DFT results

compound & space group & method & result \\
\hline
triclinic Ba8Co6Nb2O23 & P1, No. 1 & r2SCAN+U & density ρ 6.31 g cm⁻³; decomposition energy ΔEd (compound minus competing phases) 16 meV/atom \\
LiV2Cl6 & P312 & r2SCAN+U+rVV10 & density ρ 2.76 g cm⁻³; decomposition energy ΔEd (compound minus competing phases) 28 meV/atom \\
monoclinic B5CN & C2, No. 5 & PBE & density ρ 2.70 g cm⁻³; decomposition energy ΔEd (compound minus competing phases) 128 meV/atom; crystal binding energy relative to isolated atoms 6.64 eV/atom \\
Ti2FeCu3Al2 & Pn-3m & r²SCAN & density ρ 6.20 g cm⁻³; decomposition energy ΔEd (compound minus competing phases) -1 meV/atom; crystal binding energy relative to isolated atoms 4.44 eV/atom; DOS at the Fermi level 0.31 per eV per atom \\
PtTcCl6 & C2/m & r2SCAN+rVV10 & density ρ 4.38 g cm⁻³; crystal binding energy relative to isolated atoms 3.40 eV/atom \\
orthorhombic MoI3 & Pmmn, No. 59 & r2SCAN+D4 & density ρ 5.34 g cm⁻³ \\
KCuThS3 & Cmcm & r²SCAN & density ρ 4.75 g cm⁻³; decomposition energy ΔEd (compound minus competing phases) -30 meV/atom; crystal binding energy relative to isolated atoms 4.95 eV/atom \\
Li2WO4-IV & - & r²SCAN & density ρ 6.04 g cm⁻³; decomposition energy ΔEd (compound minus competing phases) 7 meV/atom; crystal binding energy relative to isolated atoms 5.63 eV/atom \\
rhombohedral La2CoRuO6 & R-3, No. 148 & r2SCAN+U & density ρ 7.16 g cm⁻³; decomposition energy ΔEd (compound minus competing phases) 11 meV/atom \\
hexagonal Mn4Ni3Be3Si2 & P-6m2, No. 187 & r²SCAN & density ρ 5.85 g cm⁻³; crystal binding energy relative to isolated atoms 4.26 eV/atom; DOS at the Fermi level 0.33 per eV per atom \\
hexagonal Cs2CeAt6 & P63mc, No. 186 & r2SCAN+rVV10 & density ρ 6.30 g cm⁻³; decomposition energy ΔEd (compound minus competing phases) 4 meV/atom \\
tetragonal Y3Co2C2 & I-4m2, No. 119 & PBEsol & density ρ 5.43 g cm⁻³; DOS at the Fermi level 0.76 per eV per atom \\